We ran r2SCAN+rVV10 on shandite-type Sn₂Rh₃S₂ and found that its E_f is -0.57 eV atom⁻¹.
When Nb2RhGa3 in P63/mmc is calculated with r2SCAN, the E_f is -0.53 eV atom⁻¹.